Simulation summary

crystal	space group	system	method	result
InAl2N3	Cmc21	-	r2SCAN	κL along a at 300 K (BTE, r2SCAN) 61.17 W m⁻¹ K⁻¹; b-axis κl at T = 300 K obtained by solving the BTE with the r²SCAN functional 65.39 W m⁻¹ K⁻¹; κL,c(300 K) from DFT (r2SCAN) + phonon BTE 64.84 W m⁻¹ K⁻¹; phonon MFP at 50% of cumulative κL at 300 K from the Boltzmann transport equation with r2SCAN 785.1 nm; isotope-pure κph at T = 300 K, averaged over directions (BTE, r2SCAN) 64.00 W m⁻¹ K⁻¹; relative weight of four-phonon processes in the scattering of heat-conducting phonons at 300 K (r2SCAN Boltzmann transport) 3.0 %
BeAg₂SiTe₄	I4̄	-	r2SCAN	volume per atom 28.1 Å^3/atom
L12 Pt₃Y	-	-	r2SCAN	calculated electronic band gap 0.00 eV
Ta-Ru-Cu compound Ta₃Ru₄Cu	Im3̄m	(1 0 0) facet	r2SCAN	electron work function 3.41 eV